Simulation summary

We ran HSE06 on r2SCAN geometries on an O atom (neighbours Ga at 1.89 Å (which has 5 O), Ga at 1.91 Å (4 O), In at 2.20 Å (5 O); 2.2 Å from the defect) at an O vacancy holding one H (charge +1; as H on metal; the missing O was bonded to 3 Ga; nearest metals Ga at 1.9 Å, Ga at 2.1 Å, Ga at 2.4 Å, Ga at 3.4 Å and Ga at 3.6 Å) in amorphous In-Ga mixed oxide with a molar In-to-Ga ratio of 1:5 (remark: such values missed their lab check; a learned potential made the glass; includes a lasting rearrangement of the glass) and found that its ¹⁷O quadrupole coupling C_Q (eQV_zz/h) is 5.82 MHz and its EFG asymmetry parameter η is 0.48. When an O atom (bonded to 2 In and 2 Zn; 3.91 Å from the defect) at interstitial H (charge -1; as a hydroxyl; nearest metals Zn at 2.4 Å, Zn at 2.5 Å, Zn at 2.7 Å, Zn at 2.8 Å and In at 2.8 Å) in amorphous In-Zn oxide (In:Zn = 1:5) is calculated with HSE06 on r2SCAN geometries (remark: such values missed their lab check; a learned potential made the glass; it may ionize in a larger cell; metals trap two of the electrons, and in HSE06 such forms are almost never as stable as charge +1; includes a lasting rearrangement of the glass), the ¹⁷O quadrupole coupling C_Q (eQV_zz/h) is 2.31 MHz. When an O atom (bonded to 3 In and 1 Ga at 2.10 to 2.21 Å) (the lower in coupling of 2 such) in amorphous In-Ga mixed oxide with a molar In-to-Ga ratio of 3:1 (no defects, quench #8) is calculated with DFT (r2SCAN) (remark: such values missed their lab check; a learned potential made the glass), the ¹⁷O quadrupole coupling C_Q (eQV_zz/h) is -1.70 MHz and the EFG asymmetry parameter η is 0.47. When an O atom (bonded to 1 In and 3 Zn; 3.16 Å from the defect) at an O vacancy holding one H (charge +1; as H on metal; the missing O was bonded to 2 In and 2 Zn; nearest metals Zn at 1.9 Å, In at 2.3 Å, Zn at 2.6 Å, In at 2.7 Å and Zn at 3.1 Å) in amorphous In-Zn mixed oxide with a molar In-to-Zn ratio of 1:2 is calculated with LAK on r2SCAN geometries (remark: such values missed their lab check; a learned potential made the glass), the ¹⁷O quadrupole coupling C_Q (eQV_zz/h) is -2.16 MHz. We ran HSE06 on r2SCAN geometries on an O atom (bonded to 1 Ga and 2 Zn; 3.16 Å from the defect) at interstitial H (charge -1; as H on metal; nearest metals Zn at 1.6 Å, Zn at 1.8 Å, Ga at 2.9 Å, Zn at 3.2 Å and Zn at 3.3 Å) in amorphous Ga-Zn mixed oxide with a molar Ga-to-Zn ratio of 1:1 (remark: such values missed their lab check; a learned potential made the glass; usually not the lowest form at this charge) and found that its ¹⁷O quadrupole coupling C_Q (eQV_zz/h) is 4.94 MHz. We ran DFT (r2SCAN) on an O atom (bonded to 3 In and 1 Ga; 3.59 Å from the defect) at an O vacancy (charge +2; the missing O was bonded to 4 In; nearest metals In at 2.2 Å, In at 2.3 Å, In at 2.3 Å, In at 2.5 Å and In at 3.6 Å) in amorphous In-Ga mixed oxide with a molar In-to-Ga ratio of 2:1 (remark: such values missed their lab check; a learned potential made the glass) and found that its ¹⁷O quadrupole coupling C_Q (eQV_zz/h) is 1.69 MHz and its EFG asymmetry parameter η is 0.73. We ran DFT (r2SCAN) on an O atom (bonded to 1 In and 3 Zn; 2.96 Å from the defect) at an O vacancy holding one H (charge +1; as H on metal; the missing O was bonded to 1 In and 3 Zn; nearest metals Zn at 1.8 Å, In at 2.1 Å, Zn at 2.5 Å, Zn at 2.6 Å and Zn at 2.9 Å) in amorphous In-Zn mixed oxide with a molar In-to-Zn ratio of 1:3 (remark: such values missed their lab check; a learned potential made the glass) and found that its ¹⁷O quadrupole coupling C_Q (eQV_zz/h) is 3.98 MHz and its EFG asymmetry parameter η is 0.73. We ran HSE06 on r2SCAN geometries on an O atom (neighbours Zn at 2.04 Å (which has 4 O), In at 2.12 Å (5 O), In at 2.31 Å (5 O); 2.66 Å from the defect) at interstitial H (charge -1; as H on metal; nearest metals In at 1.9 Å, In at 2.0 Å, In at 2.2 Å, In at 3.0 Å and Zn at 3.3 Å) in amorphous In-Zn oxide (In:Zn = 2:1) (remark: such values missed their lab check; a learned potential made the glass; usually not the lowest form at this charge; includes a lasting rearrangement of the glass) and found that its ¹⁷O quadrupole coupling C_Q (eQV_zz/h) is -3.61 MHz and its EFG asymmetry parameter η is 0.79. We ran DFT (r2SCAN) on an O atom (bonded to 2 In and 1 Ga; 2.93 Å from the defect) at interstitial H (charge +1; as a hydroxyl; nearest metals Ga at 2.3 Å, Ga at 2.4 Å, Ga at 2.7 Å, Ga at 2.8 Å and In at 2.9 Å) in amorphous In-Ga mixed oxide with a molar In-to-Ga ratio of 1:1 (remark: such values missed their lab check; a learned potential made the glass) and found that its ¹⁷O quadrupole coupling C_Q (eQV_zz/h) is 5.80 MHz and its EFG asymmetry parameter η is 0.36. When an O atom (bonded to 1 In and 2 Ga; 3.10 Å from the defect) at interstitial H (charge -1; as a hydroxyl; nearest metals Ga at 2.5 Å, In at 2.7 Å, Ga at 2.8 Å, Ga at 3.0 Å and In at 3.1 Å) in amorphous In-Ga mixed oxide with a molar In-to-Ga ratio of 1:2 is calculated with DFT (r2SCAN) (remark: such values missed their lab check; a learned potential made the glass; metals trap two of the electrons, and in HSE06 such forms are almost never as stable as charge +1), the ¹⁷O quadrupole coupling C_Q (eQV_zz/h) is 4.47 MHz and the EFG asymmetry parameter η is 0.69. When an O atom (bonded to 3 In and 1 Ga; 2.26 Å from the defect) at interstitial H (charge -1; as a hydroxyl; nearest metals Zn at 2.5 Å, In at 2.6 Å, In at 2.7 Å, In at 2.7 Å and In at 2.7 Å) in a-InGaZnO₄ (cooling rate 3 K/ps) is calculated with DFT (r2SCAN) (remark: such values missed their lab check; a learned potential made the glass; metals trap two of the electrons, and in HSE06 such forms are almost never as stable as charge +1; includes a lasting rearrangement of the glass), the ¹⁷O quadrupole coupling C_Q (eQV_zz/h) is -3.82 MHz and the EFG asymmetry parameter η is 0.55. When an O atom (neighbours Ga at 1.85 Å (which has 4 O), Ga at 2.00 Å (4 O), In at 2.21 Å (6 O), In at 2.32 Å (5 O); 3.21 Å from the defect) at interstitial H (charge -1; as H on metal; nearest metals In at 1.8 Å, In at 1.9 Å, Ga at 2.9 Å, Ga at 3.0 Å and Ga at 3.1 Å) in amorphous InGaZnO_x (In/Ga/Zn molar ratio 3/2/1) is calculated with LAK on r2SCAN geometries (remark: such values missed their lab check; a learned potential made the glass; usually not the lowest form at this charge; includes a lasting rearrangement of the glass), the ¹⁷O quadrupole coupling C_Q (eQV_zz/h) is -2.38 MHz and the EFG asymmetry parameter η is 0.39. We ran DFT (r2SCAN) on an O atom (bonded to 2 Ga and 1 Zn; 2.82 Å from the defect) at interstitial H (charge -1; as H on metal; nearest metals Zn at 1.7 Å, Ga at 1.7 Å, Ga at 2.7 Å, Zn at 2.8 Å and Zn at 3.1 Å) in amorphous Ga-Zn oxide (Ga:Zn = 1:2) (remark: such values missed their lab check; a learned potential made the glass; usually not the lowest form at this charge) and found that its ¹⁷O quadrupole coupling C_Q (eQV_zz/h) is 3.19 MHz and its EFG asymmetry parameter η is 0.35. When an O atom (bonded to 2 In and 1 Zn; 3.18 Å from the defect) at an O vacancy (charge +2; the missing O was bonded to 3 In; nearest metals In at 2.3 Å, In at 2.5 Å, In at 3.2 Å, In at 3.6 Å and In at 3.7 Å) in amorphous In-Zn oxide (In:Zn = 5:1) is calculated with DFT (r2SCAN) (remark: such values missed their lab check; a learned potential made the glass; includes a lasting rearrangement of the glass), the ¹⁷O quadrupole coupling C_Q (eQV_zz/h) is 3.54 MHz and the EFG asymmetry parameter η is 0.50. We ran HSE06 on r2SCAN geometries on an O atom (bonded to 2 Ga and 1 Zn; to 2 Ga and 2 Zn without the defect; 3.10 Å from the defect) at an O vacancy (charge 0; the missing O was bonded to 1 In, 1 Ga and 1 Zn; nearest metals In at 2.3 Å, Zn at 2.3 Å, Ga at 2.6 Å, Ga at 2.6 Å and Zn at 3.2 Å) in amorphous InGaZnO_x (In/Ga/Zn molar ratio 1/4/1) (remark: such values missed their lab check; a learned potential made the glass; it may ionize in a larger cell; includes a lasting rearrangement of the glass) and found that its ¹⁷O quadrupole coupling C_Q (eQV_zz/h) is 6.05 MHz. When an O atom (bonded to 3 Zn; 3.47 Å from the defect) at interstitial H (charge +1; as a hydroxyl; nearest metals Zn at 2.4 Å, Zn at 2.5 Å, Zn at 2.6 Å, Zn at 2.8 Å and Zn at 2.8 Å) in amorphous Ga-Zn mixed oxide with a molar Ga-to-Zn ratio of 1:5 is calculated with DFT (r2SCAN) (remark: such values missed their lab check; a learned potential made the glass), the ¹⁷O quadrupole coupling C_Q (eQV_zz/h) is 5.15 MHz and the EFG asymmetry parameter η is 0.42. We ran HSE06 on r2SCAN geometries on an O atom (bonded to 3 Ga; 3.55 Å from the defect) at interstitial H (charge +1; as a hydroxyl; nearest metals Ga at 2.4 Å, Ga at 2.4 Å, Ga at 2.5 Å, Ga at 2.9 Å and Zn at 3.1 Å) in amorphous Ga-Zn mixed oxide with a molar Ga-to-Zn ratio of 5:1 (remark: such values missed their lab check; a learned potential made the glass) and found that its ¹⁷O quadrupole coupling C_Q (eQV_zz/h) is 4.97 MHz. We ran DFT (r2SCAN) on an O atom (bonded to 2 In and 2 Zn; 3.49 Å from the defect) at interstitial H (charge -1; as a hydroxyl; nearest metals Zn at 2.4 Å, Ga at 2.4 Å, In at 2.6 Å, In at 2.8 Å and Zn at 3.0 Å) in amorphous InGaZnO_x (In/Ga/Zn molar ratio 2/1/3) (remark: such values missed their lab check; a learned potential made the glass; metals trap two of the electrons, and in HSE06 such forms are almost never as stable as charge +1) and found that its ¹⁷O quadrupole coupling C_Q (eQV_zz/h) is 1.98 MHz and its EFG asymmetry parameter η is 0.72. When an O atom (bonded to 1 In and 2 Ga at 1.83 to 2.18 Å) (the higher in coupling of 2 such) in amorphous InGaZnO_x (In/Ga/Zn molar ratio 2/3/1) (no defects, quench #7) is calculated with DFT (r2SCAN) (remark: such values missed their lab check; a learned potential made the glass), the ¹⁷O quadrupole coupling C_Q (eQV_zz/h) is 3.96 MHz and the EFG asymmetry parameter η is 0.46. When an O atom (bonded to 2 In and 2 Zn; 2.79 Å from the defect) at interstitial H (charge -1; as H on metal; nearest metals Zn at 1.6 Å, Zn at 1.8 Å, Zn at 3.0 Å, Zn at 3.6 Å and Ga at 3.7 Å) in amorphous In-Ga-Zn oxide (In:Ga:Zn = 3:1:2) is calculated with HSE06 on r2SCAN geometries (remark: such values missed their lab check; a learned potential made the glass; usually not the lowest form at this charge; includes a lasting rearrangement of the glass; the sign means little, as η is near 1), the ¹⁷O quadrupole coupling C_Q (eQV_zz/h) is 1.46 MHz. We ran LAK on r2SCAN geometries on an O atom (bonded to 3 In and 1 Zn; 2.92 Å from the defect) at an O vacancy holding two H (charge +2; as one H on metal and a hydroxyl; the missing O was bonded to 2 In and 2 Zn; nearest metals Zn at 1.9 Å, In at 2.1 Å, Zn at 2.6 Å, In at 3.0 Å and In at 3.6 Å) in amorphous In-Zn mixed oxide with a molar In-to-Zn ratio of 1:1 (remark: such values missed their lab check; a learned potential made the glass) and found that its ¹⁷O quadrupole coupling C_Q (eQV_zz/h) is -3.28 MHz. When an O atom (bonded to 3 Ga at 1.87 to 1.94 Å) in amorphous-phase Ga₂O₃ (no defects, quench #6) is calculated with HSE06 on r2SCAN geometries (remark: such values missed their lab check; a learned potential made the glass), the ¹⁷O quadrupole coupling C_Q (eQV_zz/h) is 6.42 MHz. When an O atom (bonded to 3 Ga; 3.51 Å from the defect) at an O vacancy (charge 0; the missing O was bonded to 3 Ga; nearest metals Ga at 1.4 Å, Ga at 2.2 Å, Ga at 2.8 Å, Zn at 3.3 Å and Ga at 3.3 Å) in amorphous Ga-Zn mixed oxide with a molar Ga-to-Zn ratio of 2:1 is calculated with HSE06 on r2SCAN geometries (remark: such values missed their lab check; a learned potential made the glass), the ¹⁷O quadrupole coupling C_Q (eQV_zz/h) is 6.27 MHz. We ran DFT (r2SCAN) on an O atom (bonded to 1 In and 2 Ga; 3.69 Å from the defect) at an O vacancy with one H 4.8 Å away (charge -1; as H on metal; the missing O was bonded to 1 In and 2 Zn; the metals nearest to the vacant site are In at 1.4 Å, Zn at 2.0 Å, Zn at 2.5 Å, Zn at 3.1 Å and Zn at 3.3 Å) in amorphous InGaZnO_x (In/Ga/Zn molar ratio 1/1/2) (remark: such values missed their lab check; a learned potential made the glass; metals trap two of the electrons, and in HSE06 such forms are almost never as stable as charge +1) and found that its ¹⁷O quadrupole coupling C_Q (eQV_zz/h) is 4.90 MHz and its EFG asymmetry parameter η is 0.32. When an O atom (bonded to 1 In, 1 Ga and 1 Zn; 2.19 Å from the defect) at interstitial H (charge +1; as a hydroxyl; nearest metals Ga at 2.5 Å, Ga at 2.5 Å, Zn at 2.9 Å, In at 3.0 Å and In at 3.9 Å) in amorphous InGaZnO_x (In/Ga/Zn molar ratio 1/2/1) is calculated with LAK on r2SCAN geometries (remark: such values missed their lab check; a learned potential made the glass), the ¹⁷O quadrupole coupling C_Q (eQV_zz/h) is 4.12 MHz.